DFT results

DFT (r2SCAN) run on In2Ga3As5 (indium gallium arsenide) in Cm, #8, neutral In vacancy (V_In), vs. pure elements, 30 atoms/cell finished: defect formation energy = 3.61 eV
vdW-DF2 run on VCo3Si5 (vanadium cobalt silicide) in I-4m2, #119, neutral interstitial O (O_i), vs. pure elements, 36 atoms/cell (remark: doubtful: it includes the strain energy of another functional's geometry) finished: defect formation energy = -0.40 eV
PET-OMat-S (machine-learned potential) run on HfZrN2 in Pmmn, neutral N vacancy, 32-atom cell, from the pure elements finished: defect formation energy = 3.42 eV
r²SCAN+rVV10 run on Ag3CoC6N6 in P-31m, #162, neutral N-on-C antisite (N_C), vs. pure elements, 32 atoms/cell (remark: doubtful: it includes the strain energy of another functional's geometry) finished: defect formation energy = 0.43 eV